{"compound": "Ti(N(CH3)2)2Cl2 adsorbed on Al-terminated γ-TiAl(110) precovered with 7.3 CH3 per nm²", "system": "supercell area of 1.37 nm²", "method": "rev-vdW-DF2", "remark": "the surface itself rearranges; the layer rearranges into a lower form than its reference; an adsorbed state may be short-lived", "net Bader charge on the adsorbate [e]": -0.02, "work function change on adsorption [eV]": 0.30, "highest harmonic wavenumber of the adsorbate [cm-1]": 3026}
{"compound": "SiH3SiH2SiH2 adsorbed on Si-terminated PtSi(011) (axes b < a < c) precovered with 3.8 CH2CHCH2 per nm²", "system": "supercell area of 1.58 nm²", "method": "rev-vdW-DF2", "net Bader charge on the adsorbate [e]": 0.01, "work function change on adsorption [eV]": 0.16, "highest harmonic wavenumber of the adsorbate [cm-1]": 2170}
{"compound": "HNMe2 adsorbed on bare Ge(111), with adatoms and rest atoms (2×2)", "system": "molecular adsorbate, areal density 0.60 nm⁻²", "method": "r2SCAN+rVV10", "net Bader charge on the adsorbate [e]": 0.15, "vacuum level shift on adsorption [eV]": -1.08}
{"compound": "SiHCl₂ on CoSi(100) with mixed Co/Si termination and an iPr-amd precoverage of 1.3 per nm²", "system": "1.56 nm² cell, iPr-amd: N,N'-diisopropylacetamidinate", "method": "rev-vdW-DF2", "net Bader charge on the adsorbate [e]": -0.28, "work function change on adsorption [eV]": 0.19, "highest harmonic wavenumber of the adsorbate [cm-1]": 1671}
{"compound": "N₂H₄ on fluorinated bixbyite Y₂O₃(111) (3.1 bridging F/nm²)", "system": "molecular adsorbate, areal density 0.52 nm⁻²", "method": "r2SCAN+rVV10", "net Bader charge on the adsorbate [e]": 0.04, "vacuum level shift on adsorption [eV]": -0.44}
{"compound": "SiF4 adsorbed on bare In0.5Ga0.5As(110)", "system": "coverage 0.69 per nm², intact", "method": "r2SCAN+rVV10", "remark": "the alloy is an ordered stand-in", "net Bader charge on the adsorbate [e]": -0.07, "vacuum level shift on adsorption [eV]": -0.06}
{"compound": "Ru(Me-amd)2(CO)2 adsorbed on Ru(0001) precovered with 5.0 CH3 per nm²", "system": "1.59 nm² cell, Me-amd: N,N'-dimethylacetamidinate", "method": "rev-vdW-DF2", "net Bader charge on the adsorbate [e]": -1.08, "work function change on adsorption [eV]": -0.42, "highest harmonic wavenumber of the adsorbate [cm-1]": 3047}
{"compound": "Ru(cyclo[CH2CHCHCHCHCH])(C6H6) adsorbed on Al/Ru-terminated RuAl(110)", "method": "rev-vdW-DF2", "remark": "an adsorbate's ring lies on the surface, and has nearly left its metal", "net Bader charge on the adsorbate [e]": -1.68, "work function change on adsorption (one adsorbate per 1.77 nm²) [eV]": -0.86, "highest harmonic wavenumber of the adsorbate [cm-1]": 3086}
{"compound": "surface-bound CH₃CCH₃ on aluminum-terminated NiAl(100)", "method": "rev-vdW-DF2", "net Bader charge on the adsorbate [e]": -1.34, "work function change on adsorption (one adsorbate per 1.0 nm²) [eV]": -0.13, "highest harmonic wavenumber of the adsorbate [cm-1]": 2919}
{"compound": "SiH₂Cl₂ on an initially clean (110) surface of InAs", "system": "molecular adsorbate, areal density 0.64 nm⁻²", "method": "r2SCAN+rVV10", "remark": "at best metastable, as a reacted form is lower in r2SCAN+rVV10", "net Bader charge on the adsorbate [e]": -0.01, "vacuum level shift on adsorption [eV]": -0.47}
{"compound": "AlI3 adsorbed on Al-terminated Al3Ta(110) precovered with 7.2 Br per nm²", "system": "1.4 nm² cell", "method": "rev-vdW-DF2", "remark": "the surface itself rearranges; the layer rearranges into a lower form than its reference; an adsorbed state may be short-lived; the layer has a lower arrangement that the search missed; may include a further rebuilding of the surface", "net Bader charge on the adsorbate [e]": 0.04, "work function change on adsorption [eV]": 0.48, "highest harmonic wavenumber of the adsorbate [cm-1]": 384}
{"compound": "N₂ adsorption complex on clean Al(111)", "system": "molecular adsorbate, areal density 0.91 nm⁻²", "method": "r2SCAN+rVV10", "remark": "some Bader basins are ill defined", "net Bader charge on the adsorbate [e]": -0.02}
{"compound": "Ir(EtCp)(chd) adsorbed on Ir(111) precovered with 5.6 NH per nm²", "system": "1.61 nm² cell, chd: 1,3-cyclohexadiene", "method": "rev-vdW-DF2", "remark": "the layer rearranges into a lower form than its reference; the search may have missed a lower arrangement of the layer", "net Bader charge on the adsorbate [e]": -0.05, "work function change on adsorption [eV]": 0.05}
{"compound": "H₂O₂/r-SnO₂(110) (clean)", "system": "molecular adsorbate, areal density 0.78 nm⁻²", "method": "r2SCAN+rVV10", "remark": "at best metastable, as a reacted form is lower in r2SCAN+rVV10", "net Bader charge on the adsorbate [e]": 0.04, "vacuum level shift on adsorption [eV]": -0.20}
{"compound": "SiH2Cl2 adsorbed on Ru/Si-terminated CsCl-type RuSi(110) precovered with 6.2 CO per nm²", "system": "supercell area of 0.97 nm²", "method": "rev-vdW-DF2", "net Bader charge on the adsorbate [e]": -0.03, "work function change on adsorption [eV]": -0.05, "highest harmonic wavenumber of the adsorbate [cm-1]": 1705}
{"compound": "MoCl5 adsorbed on a free monolayer of WS2", "system": "coverage 0.72 per nm², intact", "method": "r2SCAN+rVV10", "remark": "the gap nearly closes, so it's sensitive to the cell and method", "net Bader charge on the adsorbate [e]": -0.08, "vacuum level shift on adsorption [eV]": 0.07, "magnitude of the adsorbate's Hirshfeld spin moment [μB]": 1.04}
{"compound": "Ru(EtCp)2 adsorbed on hydroxylated bixbyite In2O3(111), with 3.4 bridging OH per nm²", "system": "coverage 0.56 per nm², intact", "method": "r2SCAN+rVV10", "net Bader charge on the adsorbate [e]": -0.01, "vacuum level shift on adsorption [eV]": -0.07}
{"compound": "GaMe3 adsorbed on Si(111), with one OH on each top Si atom", "system": "molecular adsorbate, areal density 0.87 nm⁻²", "method": "r2SCAN+rVV10", "remark": "an idealized termination; some Bader basins are ill defined", "net Bader charge on the adsorbate [e]": 0.00}
{"compound": "CH₄ adsorbed on β-Si₃N₄(0001) bearing 6.0 Si–H bonds and 6.0 NH groups per nm²", "system": "molecular adsorbate, areal density 0.67 nm⁻²", "method": "r2SCAN+rVV10", "net Bader charge on the adsorbate [e]": 0.00, "vacuum level shift on adsorption [eV]": -0.07}
{"compound": "SiHCl₃ on NiSi(111) with mixed Ni/Si termination and an iPr-amd precoverage of 1.3 per nm²", "system": "1.54 nm² cell, iPr-amd: N,N'-diisopropylacetamidinate", "method": "rev-vdW-DF2", "net Bader charge on the adsorbate [e]": -0.06, "work function change on adsorption [eV]": 0.23, "highest harmonic wavenumber of the adsorbate [cm-1]": 2218}
{"compound": "SiH₂I₂ adsorbed on a silicon-terminated Mo₃Si(110) slab precovered with 7.4 bromine atoms per nm²", "system": "supercell area of 1.35 nm²", "method": "rev-vdW-DF2", "net Bader charge on the adsorbate [e]": 0.01, "work function change on adsorption [eV]": 0.09, "highest harmonic wavenumber of the adsorbate [cm-1]": 2204}
{"compound": "AsH₃ adsorbed on bare hexagonal La₂O₃(0001)", "system": "molecular adsorbate, areal density 0.83 nm⁻²", "method": "r2SCAN+rVV10", "net Bader charge on the adsorbate [e]": 0.01, "vacuum level shift on adsorption [eV]": -0.11}
{"compound": "CH3 adsorbed on Mo(321) precovered with 1.8 acac per nm²", "system": "1.67 nm² cell, acac: acetylacetonate", "method": "rev-vdW-DF2", "remark": "the layer has a lower arrangement that the search missed", "net Bader charge on the adsorbate [e]": -0.47, "work function change on adsorption [eV]": -0.02, "highest harmonic wavenumber of the adsorbate [cm-1]": 2988}
{"compound": "H2 adsorbed on Rh(211) precovered with 5.6 Cl per nm²", "system": "1.07 nm² cell", "method": "rev-vdW-DF2", "net Bader charge on the adsorbate [e]": 0.05, "work function change on adsorption [eV]": -0.04, "highest harmonic wavenumber of the adsorbate [cm-1]": 2626}
{"compound": "NH₃ on Al/Co-terminated CoAl(110) with 6.6 preadsorbed Al(CH₃) per nm²", "system": "supercell area of 0.91 nm²", "method": "rev-vdW-DF2", "net Bader charge on the adsorbate [e]": -0.07, "work function change on adsorption [eV]": -0.40, "highest harmonic wavenumber of the adsorbate [cm-1]": 3428}
{"compound": "Sc(cyclo[CCHCHCHCH])(Me-amd)Cp adsorbed on Sc/Si-terminated ScSi(010) (axes c < a < b)", "system": "Me-amd: N,N'-dimethylacetamidinate", "method": "rev-vdW-DF2", "remark": "an adsorbate's ring lies on the surface, and has nearly left its metal", "net Bader charge on the adsorbate [e]": -1.32, "work function change on adsorption (one adsorbate per 1.6 nm²) [eV]": -0.05, "highest harmonic wavenumber of the adsorbate [cm-1]": 3194}
{"compound": "CH₂CHCH₂ on Si-terminated NiSi₂(111) with a preadsorbed CH₃ density of 5.2 × 10¹⁴ cm⁻²", "system": "supercell area of 1.15 nm²", "method": "rev-vdW-DF2", "net Bader charge on the adsorbate [e]": -0.60, "work function change on adsorption [eV]": -0.07, "highest harmonic wavenumber of the adsorbate [cm-1]": 3128}
{"compound": "SiMe3Cl adsorbed on GaN(0001), with three Cl for every four top Ga atoms", "system": "molecular adsorbate, areal density 0.95 nm⁻²", "method": "r2SCAN+rVV10", "remark": "the slab has an unscreened polarization field", "net Bader charge on the adsorbate [e]": 0.01, "vacuum level shift on adsorption [eV]": -0.27}
{"compound": "TMGa on the bare RuO₂(110) surface", "system": "molecular adsorbate, areal density 0.85 nm⁻²", "method": "r2SCAN+rVV10", "remark": "the slab's magnetism is unchecked; the slab's magnetism is probably much exaggerated; at best metastable, as a reacted form is lower in r2SCAN+rVV10", "net Bader charge on the adsorbate [e]": 0.38, "work function change on adsorption [eV]": -0.52, "magnitude of the adsorbate's Hirshfeld spin moment [μB]": 0.00}
{"compound": "NiCl on Ni-terminated δ-Ni₂Si(100) (b < a < c setting) with 5.7 Cl nm⁻² preadsorbed", "system": "supercell area of 1.05 nm²", "method": "rev-vdW-DF2", "remark": "an adsorbed state may be short-lived", "net Bader charge on the adsorbate [e]": -0.32, "work function change on adsorption [eV]": 0.05, "highest harmonic wavenumber of the adsorbate [cm-1]": 300}
{"compound": "I/TaSi₂(101̄2) (adatom, Si-terminated surface, preadsorbed F at 15.7 nm⁻²)", "system": "supercell area of 1.53 nm²", "method": "rev-vdW-DF2", "remark": "the surface itself rearranges; the layer rearranges into a lower form than its reference; the layer has a lower arrangement that the search missed; the search may have missed a lower arrangement of the layer; may include a further rebuilding of the surface", "net Bader charge on the adsorbate [e]": -0.36, "work function change on adsorption [eV]": -0.17, "highest harmonic wavenumber of the adsorbate [cm-1]": 150}
{"compound": "CoCp(CO)2 adsorbed on Si-terminated CoSi2(111) precovered with 8.1 H per nm²", "system": "supercell area of 1.49 nm²", "method": "rev-vdW-DF2", "remark": "the layer has a lower arrangement that the search missed", "net Bader charge on the adsorbate [e]": -0.93, "work function change on adsorption [eV]": 0.33, "highest harmonic wavenumber of the adsorbate [cm-1]": 3128}